TlAuS2 in Pnnm was studied in HSE, where its atomic volume equals 27.2 Å3/atom.